Calculated properties

## Tl2O (thallium oxide) (space group R-3m, #166)
r2SCAN results
remark: doubtful
m_h* (harmonic average over directions): 0.269 m₀

## 2H-WTe2, sheet, 2 layers
optB86b-vdW results
electron affinity: 3.80 eV

## FeAl (space group Pm-3m), (110) surface, 8.2 Å film
r2SCAN results
remark: doubtful
work function: 4.60 eV

## TiMoN2 (titanium molybdenum nitride) (space group P-6, #174), W on the Mo site (WMo) (site 1 of 3), 1 in 9
r2SCAN results
DOS near E_F (about ±0.4 eV): 0.284 states/eV per atom

## Ta5B6 (tantalum boride) (space group Cmmm, #65), N on the B site (NB) (site 3 of 3), 16.7% N
PBE results
DOS near E_F (about ±0.4 eV): 0.275 states/eV per atom

## InGaPSb (space group P3m1)
revPBE+D3(BJ) results
DOS near E_F (about ±0.2 eV): 0.156 states/eV per atom
average v_F: 3.363 10⁵ m/s

## Al2GaAs3 (aluminum gallium arsenide) (space group Imm2, #44), (0 1 0) face, 6.1 Å film
HSE06@PBE results
electron affinity: 4.60 eV

## YAlO3 (space group Imma), neutral O vacancy (5-fold site), 40-atom cell, from the pure elements
SevenNet-0 (machine-learned potential) results
E_form: 8.12 eV

## MoSeTe (space group Cm, #8), sheet, 1 layer
r2SCAN+rVV10 results
mean nearest-neighbor separation: 2.601 Å
vertical distance between the top and bottom atoms: 3.460 Å
lattice parameter along the a axis: 3.424 Å

## WN (tungsten nitride) (space group P63mc, #186), (10-10) face, 5.1 Å film
PET-OMat-S (machine-learned potential) results
surface formation energy: 0.86 J m-2

## ordered In0.4Ga0.4Al0.2As (space group Cm, #8)
LDA results
m_e*: 0.03 m₀

## ordered Na2Zn0.5Cd0.5S2 (0 0 1) surface (space group I222, #23), 16.3 Å film
LDA results
ionization energy: 4.94 eV